Simulation summary

crystal & symmetry & method & B0 [GPa] \\
\hline
monoclinic Na3BP2 & P2_1/c, #14 & r²SCAN+rVV10 & 27 \\
CsMo6Te7 & R-3 & r2SCAN meta-GGA & 30 \\
monoclinic ordered Ta0.5Nb0.5O2 & P2_1, #4 & r2SCAN meta-GGA & 242 \\
MnVTe3 & P21/m & r2SCAN meta-GGA & 42 \\
CsNa2PrSb2O6 & P-3 & r²SCAN+rVV10 & 34 \\
orthorhombic CsTb2CuSe4 & Cmcm, #63 & r2SCAN meta-GGA & 49 \\
rhombohedral Hf2Al4C5 & R-3m, #166 & r2SCAN meta-GGA & 198 \\
hexagonal MnInO3 & P6_3/mmc, #194 & r2SCAN meta-GGA & 193 \\
NaSi2N3 & Cmc21 & r2SCAN meta-GGA & 200 \\
orthorhombic V3GaN & Cmcm, #63 & r2SCAN meta-GGA & 157 \\
orthorhombic TiTa2B4 & Immm, #71 & r2SCAN meta-GGA & 286 \\
orthorhombic Mn5Ir & Cmmm, #65 & r2SCAN meta-GGA & 108 \\